Tetrakis(dimethylamido)hafnium adsorbed on a full inhibitor layer of aniline (bound by aniline + OH* → C6H6N* + H2O; 4.6 per nm²), less one molecule per cell, on OH-covered m-HfO₂(-111) (terminal hydroxyls: 2.3 nm⁻², bridging hydroxyls: 2.3 nm⁻²) (1.31 nm² slab cell, gas phase at 10 Pa) was studied in transition-state theory on r2SCAN+rVV10 (remark: not checked against measurements; with estimated vibrations), where its log10 of the equilibrium fractional coverage by the intact molecule at 250 °C, ignoring reactions equals -8.9.

Within transition-state theory on r2SCAN+rVV10, MoCl5 adsorbed on a full inhibitor layer of imidazole (bound by imidazole → C3H3N2* + ½ H2; 6.1 per nm²), less one molecule per cell, on clean (110) surface of tungsten (1.48 nm² slab cell, gas phase at 10 Pa) (remark: not checked against measurements; each molecule is taken to wait as the bound ion; the adsorbed precursor is ionized, so this holds only at about one per cell; the inhibitors move aside, over an unknown barrier; with estimated vibrations) is found to have a log10 of the equilibrium fractional coverage by the intact molecule at 400 °C, ignoring reactions of 0.0.

Within transition-state theory on optB88-vdW//r2SCAN+rVV10, tricarbonyl(trimethylenemethane)ruthenium adsorbed on a full inhibitor layer of butanoic acid (bound by nPrCOOH → C4H7O2* + ½ H2; 5.6 per nm²), less one molecule per cell, on clean (100)-oriented TiN surface (1.78 nm² slab cell, gas phase at 10 Pa) (remark: not checked against measurements; its electronic state is in doubt; with estimated vibrations) is found to have a log10 of the equilibrium fractional coverage by the intact molecule at 250 °C, ignoring reactions of -9.2.

(cyclopentadienyl)tris(dimethylamido)hafnium adsorbed on SiO₂(101) (α-cristobalite, 4.9 surface Cl/nm²) (1.63 nm² slab cell, gas phase at 10 Pa) was studied in transition-state theory on rev-vdW-DF2//r2SCAN+rVV10 (remark: not checked against measurements), where its log10 of the equilibrium fractional coverage by the intact molecule at 250 °C, ignoring reactions equals -9.9.

Within transition-state theory on rev-vdW-DF2//r2SCAN+rVV10, tricarbonyl(trimethylenemethane)ruthenium adsorbed on a full inhibitor layer of butyltrihydroxysilane (bound by Si(nBu)(OH)3 → SiC4H11O3* + ½ H2; 5.4 per nm²) on clean (111) surface of copper (1.48 nm² slab cell, gas phase at 10 Pa) (remark: not checked against measurements; the reference layer relaxed to a lower form; with estimated vibrations) is found to have a log10 of the equilibrium fractional coverage by the intact molecule at 250 °C, ignoring reactions of -12.3.

Bis(cyclopentadienyl)cobalt adsorbed on a full inhibitor layer of butanethiol (bound by BuSH → C4H9S* + ½ H2; 5.7 per nm²), less one molecule per cell, on clean (0001) surface of ruthenium (1.57 nm² slab cell, gas phase at 10 Pa) was studied in transition-state theory on optB88-vdW//r2SCAN+rVV10 (remark: not checked against measurements; with estimated vibrations), where its log10 of the equilibrium fractional coverage by the intact molecule at 250 °C, ignoring reactions equals -6.9.